Computed values

| compound | symmetry | system | functional | remark | surface energy γ [J m-2] |
|---|---|---|---|---|---|
| K4Sr(CN2)3 (310) | Im-3m, No. 229 | - | r2SCAN+rVV10 | may be polar | 0.90 |
| akimotoite (MgSiO3) | R-3 | (0001) surface | r2SCAN | - | 1.22 |
| Al2TeSe2 (110) | Cc, No. 9 | - | r2SCAN | may be polar | 0.31 |
| FeSi-type OsSi (210) | P213, No. 198 | - | r2SCAN | - | 2.52 |